DFT results

compound & symmetry & case & method & remark & change in total supercell magnetisation on introducing a vacancy [Bohr magnetons] \\
\hline
ordered VSe₁.₅S₀.₅ & P-6m2, #187 & point defect Va_Se⁰ & r2SCAN+rVV10 & - & 1.66 \\
zirconium nitride (Zr₄N₃) & C2/m, #12 & point defect Va_N⁰ & r²SCAN & - & 0.00 \\
beta-GaS & P6₃/mmc, #194 & point defect Va_S⁰ & r2SCAN+rVV10 & - & 0.00 \\
thallium yttrium telluride (TlY₃Te₂) & Immm, #71 & point defect Va_Te⁰ & r2SCAN+rVV10 & - & 0.00 \\
Hf2Si & I4/mcm & neutral Hf vacancy & LDA & - & 0.00 \\
Heusler Co2TiAl & Fm-3m & neutral Co vacancy & r²SCAN & - & 1.83 \\
AgZn2AlSe4 & I-42m & neutral Se vacancy & r²SCAN & - & 0.00 \\
silver bismuth telluride (Ag₂Bi₄Te₇) & R-3m, #166 & point defect Va_Bi⁰ & r2SCAN+rVV10 & - & 0.00 \\
mercury cadmium gallium selenide (HgCd₄Ga₂Se₈) & I-4m2, #119 & point defect Va_Ga⁰ & r2SCAN+rVV10 & - & 0.00 \\
Heusler Au2ZrIn & Fm-3m & neutral Zr vacancy & r²SCAN & - & 0.00 \\
Cd₂Mg₂Te₃Se & P-4m2, #115 & point defect Va_Te⁰ & r²SCAN & - & 0.00 \\
minrecordite CaZnC₂O₆ & - & point defect Va_O⁰ & r²SCAN & - & 0.00 \\
CdCuAgSiS₄ & I-4, #82 & point defect Va_S⁰ & r²SCAN & - & 0.00 \\
hexagonal MnPtGa & P63/mmc & neutral Mn vacancy & r²SCAN & - & -4.4 \\
cadmium indium selenide (CdIn₂Se₄) & I-42m, #121 & point defect Va_In⁰ & r2SCAN+rVV10 & - & 1 \\
AgFeV2O7 & P-1 & neutral O vacancy & r2SCAN+U & - & 0.00 \\
gallium tin oxide (Ga₄SnO₈) & C2/m, #12 & point defect Va_O⁰ & r²SCAN & - & 0.00 \\
Ba4Y2Cu7O15 & Cmmm & neutral O vacancy & r²SCAN & - & 0.79 \\
praseodymium tin hydride (PrSnH) & Cmcm, #63 & point defect Va_Pr⁰ & r²SCAN & 4f moments left out & 0.00 \\
lanthanum gallium oxide (La₄Ga₆O₁₅) & Ima2, #46 & point defect Va_O⁰ & HSE06 & - & 0.00 \\
calcium ruthenium germanide (Ca₂RuGe₂) & C2/m, #12 & point defect Va_Ru⁰ & r²SCAN & - & 0.00 \\
Pd-In compound PdIn & Pm-3m, #221 & point defect Va_Pd⁰ & PBEsol & - & 0.00 \\
γ-Ca₂GeO₄ & - & point defect Va_O⁰ & r²SCAN & - & 0.00 \\
Eu-Au-Pb compound Eu₂AuPb & P4/mmm, #123 & point defect Va_Au⁰ & r²SCAN & - & 0.21 \\
Ca3SnTe4 & P4/mmm & neutral Sn vacancy & r²SCAN & - & 0.00 \\
antiperovskite InSc₃N & - & point defect Va_N⁰ & r²SCAN & - & 1.97 \\
potassium vanadium oxide (KV₄O₈) & I4/m, #87 & point defect Va_O⁰ & r²SCAN & - & 2 \\
dysprosium titanium germanide (DyTiGe) & P4/nmm, #129 & point defect Va_Ti⁰ & r²SCAN & 4f moments left out & 0.90 \\
Sr4Pd3Zn & Pmm2 & neutral Sr vacancy & r2SCAN+rVV10 & - & 0.00 \\
Cu₂SiSe₃ & Cc, #9 & point defect Va_Se⁰ & r²SCAN & - & 0.00 \\
silver zinc aluminum telluride (AgZn₂AlTe₄) & I-42m, #121 & point defect Va_Zn⁰ & r2SCAN+rVV10 & - & 0.00 \\
calcium gallium oxide (Ca₃Ga₂O₆) & I4/mmm, #139 & point defect Va_O⁰ & r²SCAN & - & 0.00 \\